Simulation summary

Formula	Case	Method	Remark	Result
Ge dangling bond bonded to two Si atoms and one Ge atom near the interface between SiO2 and fully relaxed Si0.25Ge0.75(001)	0.9 Å into the Si0.25Ge0.75 from interface 1, total charge 0, reaction: Ge• + HF → Ge-F + H	RPBE	one path at one site in one model; the released atom ends up bonded, not free; an end point may not be fully relaxed; not checked against measurements	energy change from the isolated neutral dangling bond and gaseous HF to the initial state 0.16 eV; transition-state energy relative to the isolated neutral dangling bond and gas-phase HF 1.29 eV
an In dangling bond (backed by two As and one O) near the interface of HfO2 on In-terminated InAs(001)	0.3 Å into the InAs from interface 1, the upper cation-terminated (001) face of InAs against HfO2, total charge 0, reaction: among the atoms of In• + HF, a step that breaks As-In and F-H and forms As-H	HISS	one path at one site in one model; the start was held apart, and is no minimum; the path dips below its start; not checked against measurements	energy change from the isolated neutral dangling bond and gaseous HF to the initial state 0.00 eV